r2SCAN gives Ge:As (Fd-3m, 3.12 at.% substitutional, N_As = 1.4×10²¹ cm⁻³) (periodically repeated neutral dopants, lattice constants fixed at the undoped r2SCAN values, no SOC, L-point conduction band edge) (remark: the same calculation in HSE06 missed its lab check; the band edge that is followed isn't the host's outermost in this method) a calculated ΔE$_{g}$ (undoped host, same electron density, jellium background) of -0.012 eV.

optB88-vdW//rev-vdW-DF2 predicts that the reaction Ru(Me-amd)2(CO)2(g) + 4 O2(g) → Ru(s) + 4 CO2(g) + 4 HCN(g) + 2 CO(g) + 7 H2(g) (Me-amd: N,N'-dimethylacetamidinate) (remark: this method missed its lab check, putting depositions too far uphill) has an electronic energy change of the reaction, ΔE of -6.62 eV, a free energy of reaction, ΔG$_{r}$, at 200 °C and a partial pressure of 1 bar for each gas of -15.93 eV, a free energy of reaction, ΔG$_{r}$, at 300 °C and a partial pressure of 1 bar for each gas of -17.51 eV and a free energy of reaction, ΔG$_{r}$, at 400 °C and a partial pressure of 1 bar for each gas of -19.10 eV.

CCSD(T)//ωB97X-D3(BJ) predicts that the gas-phase dissociative ionization e⁻ + RuO2 → RuO + O⁺ + 2 e⁻ (remark: not checked against measurements; a large triples correction) has a 0 K thermochemical limit for the reaction of 19.03 eV.

a collision-limit estimate on PBE0-D3(BJ) predicts that the gas-phase reaction [InCl2(SMe)]2 → 2 InCl2(SMe) (remark: not checked against measurements) has an upper bound on log10(k∞/s⁻¹) at 200 °C of 0.8, an upper bound on log10(k∞/s⁻¹) at 300 °C of 4.1 and an upper bound on log10(k∞/s⁻¹) at 400 °C of 6.5.